First-principles data

hybrid DFT (HSE06) gives C replacing O (C(O)) in HfO2 (Pca2_1, No. 29) (charge +1, spin 1/2, on the O site with 4 Hf at a mean 2.18 Å, about C1 symmetry, nucleus: O with 1 C at 1.44 Å and 4 Hf at 2.13 to 2.74 Å, 1.44 Å from the atom with the most spin) (remark: the electron may be partly the host's own) an integrated p spin density inside the atomic PAW sphere of 0.075 electrons.
hybrid DFT (HSE06) predicts that the Ge-F pair (Ge(Si)–F(i)) in α-quartz SiO2 (P3_221, No. 154) (charge 0, spin 1/2, about C1 symmetry, nucleus: O with 2 Si at 1.61 Å, 2.75 Å from the atom with the most spin) (remark: HSE06, which gave the structure, may spread the hole too far) has an integrated p spin density inside the atomic PAW sphere of 0.012 electrons.
hybrid DFT (HSE06) predicts that the C-vacancy pair (C(Al)–V(Al)) in alpha-Al2O3 (R-3c, No. 167) (charge +3, spin 5/2, about C1 symmetry, nucleus: O with 4 Al at 1.86 to 2.07 Å, 2.46 Å from the atom with the most spin) has an integrated p spin density inside the atomic PAW sphere of 0.138 electrons.